Computed values

We ran RPBE//r2SCAN+rVV10 on the reaction SnH4(g) → SnH3* + H* (dissociative adsorption) at the two atoms of one dimer (bare Si and bare Si) on silicon (001)-2x1 passivated with chlorine except at the sites involved (2.36 nm² cell) (remark: r2SCAN+rVV10 missed its lab check on barriers) and found that its barrier height ΔE‡ referenced to the adsorbed reactant state is 0.02 eV, its transition state energy E_TS referenced to the non-interacting reactants is -0.27 eV and its reverse barrier is 1.65 eV.